Simulation summary

rev-vdW-DF2//r2SCAN+rVV10 predicts that the reaction O-W(NtBu)2(NMe2)* + H2O → O-W(NtBu)(NHtBu)(NMe2)(OH)* (addition across a double bond; following O-H* + W(NtBu)2(NMe2)2 → O-W(NtBu)2(NMe2)* + HNMe2; the grafted W is bonded to one O of the surface) on α-cristobalite SiO2(101) with 4.9 single silanols per nm² (1.63 nm² cell) (remark: not checked against measurements) has an adsorption energy before reaction (negative if bound) of -0.71 eV, a reaction energy (from the separated reactants to the product) of -0.74 eV and a reaction energy (from the separated reactants to the product, at the best site found) of -0.79 eV.
ωB97X-D3(BJ) predicts that the post-reaction complex of the ligand exchange RuH(O)F<sub>3</sub> + BH<sub>3</sub> → RuH<sub>2</sub>(O)F<sub>2</sub> + BH<sub>2</sub>F in the gas phase (singlet) (remark: a species has a lower, rearranged form) has an entropy at 298 K and 1 bar relative to the separated reactants of -143.3 J/(mol K).
r2SCAN-D4/SMD//B3LYP-D4 gives the aqueous cleavage of the Zr-O bond of Zr(OH)3-OZr(OH)3 (a cluster model of ZrO2) by F⁻ (1 further explicit water, etchant at 1 mol/L, a path on which the metal first binds the new group) (remark: this method missed its lab check; includes the metal's uptake of water; the metal may hold too few waters; with so few waters the separated reactants lie too high, so the etchant seems too reactive; forms with a further bridge, which can be much lower, were left out) a Gibbs energy of the reactant complex relative to the separated reactants (25 °C) of -39.7 kJ/mol, a Gibbs energy of the first transition state relative to the separated reactants (Zr-F forms, 25 °C) of -27.2 kJ/mol, a Gibbs energy of the first intermediate relative to the separated reactants (with the bond whole and a new group other than water on the metal, 25 °C) of -93.5 kJ/mol, a Gibbs energy of the second transition state relative to the separated reactants (H transfer, 25 °C) of -42.9 kJ/mol, a Gibbs energy of the second intermediate relative to the separated reactants (with the bond whole and a new group other than water on the metal, 25 °C) of -86.0 kJ/mol and a Gibbs energy of the third transition state relative to the separated reactants (Zr-O breaks, 25 °C) of -35.5 kJ/mol.
PBEsol ΔSCF on r2SCAN geometries predicts that the Si–vacancy complex (SiHf–VO) in hafnon (hafnium silicate) (charge 0, atom: Hf with 7 O at 2.10 to 2.30 Å, 2.2 Å from the defect) (remark: such values missed their lab check, which had only other elements; the frozen core may make Hf's shifts 10 to 20% too large) has a core-level Hf 4f binding-energy shift (relative to the perfect crystal) of -0.37 eV.
HSE06 ΔSCF on r2SCAN+rVV10 geometries predicts that a Cl atom (bonded to H, and to Hf of the surface; donating an H bond to F) of intact adsorbed HCl on amorphous HfO2 with 6.7 F per nm² (coverage 0.84 per nm²) (remark: not checked against measurements; one small patch, and a learned potential made the glass; the surface is metastable, as it has a lower form; at best metastable, as a reacted form is lower) has a core-level Cl 2p3/2 binding-energy shift (relative to Cl bonded to H in gaseous HCl) of -0.38 eV.
DD-PBE0 gives interstitial H in amorphous In2O3 (in cells of 150 atoms) (18 sampled sites that can trap electrons, Fermi level at the conduction band minimum) (remark: a learned potential made the glass; not checked against measurements) a share of sites whose stable charge is +1 of 100 %.
PBEsol on r2SCAN geometries gives Ca migration by the vacancy mechanism in TaC [Fm-3m] (on Ta's site, paired with a vacancy of Ta, rich limits set by the pure elements or spontaneous vacancies, ignoring other compounds) (remark: the same calculation in r2SCAN missed its lab check; a saddle isn't fully relaxed; diffusion in real samples may be far faster) an activation energy of diffusion with equilibrium vacancies (Ta-rich) of 9.09 eV and an activation energy of diffusion with equilibrium vacancies (C-rich) of 8.66 eV.
optB88-vdW//rev-vdW-DF2 gives the reaction N2H4* → NH2NH* + H* on Ir(211) precovered with 1.6 (MeCp) per nm² (1.82 nm² cell) (remark: the same calculation in rev-vdW-DF2 missed its lab check on clean surfaces' barriers; the clean surface's cell may differ in width) an energy of the transition state less that on the clean surface, both relative to the gas of 0.32 eV.
PBEsol on r2SCAN geometries gives a La-for-Nb substitution (LaNb) in Nb<sub>2</sub>N (diniobium nitride) [P-31m] (remark: not checked against measurements) a solution energy (against bulk La and bulk Nb) of 2.71 eV.
PBEsol ΔSCF on HSE06 geometries gives a Si atom (bonded to 4 C at 1.88 to 1.94 Å; 3.4 Å from the defect's centre; 3.7 Å into the 4H-SiC from the interface) at interstitial H (charge +1; 3.3 Å into the 4H-SiC from the interface) in a stack of nitrided SiO<sub>2</sub> film on a 4H-SiC(11-20) substrate (remark: atoms' shifts narrowly missed their lab check; one small model of the interface; the frozen core made Si's shifts 12% too large in test molecules) a core-level Si 2p binding-energy shift (relative to the same atom without the defect) of 0.47 eV, an initial-state part of the Si 2p shift (relative to the same atom without the defect) of 0.48 eV and a final-state (screening) part of the Si 2p shift (relative to the same atom without the defect) of -0.01 eV.
r2SCAN+rVV10//rev-vdW-DF2 gives the reaction Ru(acac)2(CO)2* → Ru(acac)2(CO)* + CO* on Ru(0001) precovered with 5.7 CO per nm² (1.59 nm² cell, acac: acetylacetonate) (remark: the same calculation in rev-vdW-DF2 missed its lab check on clean surfaces' barriers; any barrier to entering the layer is left out) an energy of the transition state relative to the gas-phase reactant of -3.29 eV.
r2SCAN+rVV10 gives europium-doped ZrO<sub>2</sub> in the polar Pca2_1 phase, Eu on 6.25% of cation sites with compensating V_O on 1.56% of O sites (stress-free, one quasi-random Zr30Eu2O63 cell) a mean Bader charge of Eu of 2.22 e, a mean Bader charge of Zr of 2.69 e and a mean Bader charge of O of -1.35 e.
PBEsol molecular dynamics gives one impact of a neutral 25 eV He atom on pristine W(100) (incident along the normal, on a line that passes 1.86 Å from W at the top and 1.99 Å from W at the top, slab at 0 K) (remark: not checked against measurements; the slab relaxed to another structure in this functional; one trajectory, not a mean) a greatest depth of the He (below the host's highest atom, negative above it) of 3.73 Å and a greatest recoil energy of any of the slab's atoms of 1.64 eV.
DFT (r2SCAN) gives a Zn atom (bonded to 5 O; to 4 O without the defect; 2.87 Å from the defect) at interstitial H (charge -1; as a hydroxyl; nearest metals Ga at 2.5 Å, Zn at 2.7 Å, Ga at 2.8 Å, Zn at 2.9 Å and In at 2.9 Å) in amorphous oxide with a metal composition of In:Ga:Zn = 1:3:6 (remark: such values missed their lab check; a learned potential made the glass; metals trap two of the electrons, and in HSE06 such forms are almost never as stable as charge +1; includes a lasting rearrangement of the glass) a quadrupole coupling C_Q of ⁶⁷Zn of 21.4 MHz and a field-gradient asymmetry η of 0.27.
DD-r2SCAN predicts that an interstitial Pt atom (Pt<sub>i</sub>) in zinc-blende gallium arsenide (in its lowest form at each charge) has a lowest principal value of the elastic dipole (positive if it expands the crystal) (charge +1, Fermi level at the valence band top) of 7.7 eV, a middle principal value of the elastic dipole (positive if it expands the crystal) (charge +1, Fermi level at the valence band top) of 9.1 eV and a highest principal value of the elastic dipole (positive if it expands the crystal) (charge +1, Fermi level at the valence band top) of 12.4 eV.
DFT (r2SCAN) gives SnO2 (P42/mnm) with P on 2.08% of the Sn sites (5.7×10²⁰ cm⁻³) (periodic array of neutral dopants, at the undoped r2SCAN lattice, no spin-orbit coupling) (remark: not checked against measurements) a Fermi level above the conduction band edge (undoped host with as many electrons in jellium) of 0.900 eV.
rev-vdW-DF2//r2SCAN+rVV10 gives the etch step HF(g) → F (on 3 Zn) + H (on 1 O), with the surface's O-Zn parted (HF splitting its H-F bond, starting over Zn and O) on fluorinated wurtzite ZnO(10-10), with 11.9 F per nm² (1.34 nm² cell) (remark: not checked against measurements; the surface is metastable, as it has a lower form) an adsorption energy before reaction (negative if bound) of -0.41 eV and a reaction energy (from the separated reactants to the product) of -0.76 eV.
PBE0-D3(BJ)//ωB97X-D3(BJ) predicts that the gas-phase dissociative electron attachment e⁻ + Sc(vinyl)3 → Sc(vinyl)2 + C2H3⁻ (remark: not checked against measurements) has a thermochemical threshold energy at 0 K of 2.94 eV.
RPBE//r2SCAN+rVV10 gives the reaction N-H* + MgCp2 → N-Mg(C5H5)* + CpH (first ligand exchange) on TiN(111), with a full layer of NH in the places of the next N (0.93 nm² cell) (remark: not checked against measurements) an adsorption energy before reaction (negative if bound) of 0.31 eV, a reaction energy (from the separated reactants to the separated products) of -0.18 eV, a reaction energy (from the separated reactants to the adsorbed products, before desorption) of 0.35 eV and a desorption energy of the gaseous product of -0.53 eV.
DFT (r2SCAN) gives an O atom (bonded to 2 In and 1 Ga; 3.26 Å from the defect) at an O vacancy (charge 0; the missing O was bonded to 1 In, 1 Ga and 2 Zn; nearest metals In at 1.5 Å, Zn at 1.8 Å, Ga at 2.0 Å, Zn at 2.5 Å and Ga at 3.6 Å) in amorphous In-Ga-Zn oxide (In:Ga:Zn = 1:3:2) (remark: not checked against measurements; a learned potential made the glass; with the core hole its sign may differ) an initial-state O 1s binding-energy shift (relative to its element's mean in the defect-free film) of -0.72 eV and an initial-state O 1s binding-energy shift (relative to the same atom without the defect) of -0.17 eV.
LAK on r2SCAN geometries gives AlP (F-43m) with Si on 1.56% of the Al sites (3.8×10²⁰ cm⁻³) (periodic array of neutral dopants, at the undoped r2SCAN lattice, no spin-orbit coupling) (remark: not checked against measurements) a Fermi level above the conduction band edge (undoped host with as many electrons in rigid bands) of 0.214 eV and a density of states at the Fermi level (undoped host with as many electrons in rigid bands) of 2.9e+21 per eV per cm³.
DFT (r2SCAN) gives a Ge vacancy near the interface of SiO2 on Si0.5Ge0.5(001) strained to Si (2.0 Å into the Si0.5Ge0.5 from interface 2, at a site bonded to 1 Ge + 3 Si) (remark: one site in one model; shallow levels aren't counted; the defect moves or rebonds away from this site; includes a wider rearrangement of the stack) a stable charge across the gap of Si0.5Ge0.5 of 0.00 e.
rev-vdW-DF2 gives the decomposition of surface-bound MoCl<sub>5</sub> to surface-bound MoCl<sub>4</sub> and Cl on Mo(321) with 10.8 coadsorbed NH per nm² (1.11 nm² cell) (remark: this method missed its lab check on clean surfaces' barriers; the saddle has no imaginary mode on a rigid slab; the layer rearranges into a higher form than its reference, and a lower one may exist) an energy of the transition state relative to the gas-phase reactant of -3.57 eV.
DFT (r2SCAN) gives an In atom (bonded to 6 O; to 5 O without the defect; 2.80 Å from the defect) at interstitial H (charge -1; as a hydroxyl; nearest metals Ga at 2.5 Å, In at 2.6 Å, In at 2.7 Å, Zn at 2.8 Å and In at 2.8 Å) in amorphous oxide with a metal composition of In:Ga:Zn = 3:1:1 (remark: not checked against measurements; a learned potential made the glass; it may ionize in a larger cell; metals trap two of the electrons, and in HSE06 such forms are almost never as stable as charge +1; without the cell's charged background, about 0.2 eV higher per unit of positive charge; with the core hole its sign may differ) an initial-state In 1s binding-energy shift (relative to its element's mean in the defect-free film) of 0.11 eV and an initial-state In 1s binding-energy shift (relative to the same atom without the defect) of -0.04 eV.